Task: estimate the DFT (PBEsol) result for La2AsSb (space group Imma).
Answer: enthalpy of formation -1.37 eV atom⁻¹

Q: What does DFT (PBEsol) give for MnCo2 (space group Fd-3m)?
A: The enthalpy of formation is 0.13 eV atom⁻¹.

Q: What does OFR2 give for intermetallic PtZn3 (space group I4/mmm)?
A: The enthalpy of formation is -0.40 eV atom⁻¹.

Q: What does DFT (PBEsol) give for Cd5ZnS2Te4 (space group Cm)?
A: The enthalpy of formation is -0.44 eV atom⁻¹.

Q: What does r2SCAN+D3(BJ)-ATM give for C22H32S4 (space group P-1)?
A: The enthalpy of formation is -0.12 eV atom⁻¹.

Q: What does DFT (PBEsol) give for magnesium lead zinc selenide (Mg2Pb2ZnSe5) (space group Imm2)?
A: The enthalpy of formation is -0.67 eV atom⁻¹.

Q: What does AM05 give for intermetallic Mg2Cd3AuCu2 (space group C222) (remark: doubtful: it includes the strain energy of another functional's geometry)?
A: The enthalpy of formation is -0.10 eV atom⁻¹.

Task: estimate the LAK result for Ir3Ga (space group Fm-3m) (remark: doubtful: it includes the strain energy of another functional's geometry).
Answer: enthalpy of formation 0.11 eV atom⁻¹